DFT results

Compound	Symmetry	Method	Bulk modulus [GPa]
LaInSe2	R-3m	PET-OMAD-S (machine-learned potential)	46